When a vacancy of Se next to a vacancy of W in 2H-WSe2 [P63/mmc] (2H polytype, at the measured lattice, charge 0) is calculated with r²SCAN (remark: such values missed their lab check, which had only other elements), the initial-state Se 3d binding-energy shift from the perfect crystal (mean over 4 atoms 4.2 Å from the defect's centre) is 0.27 eV.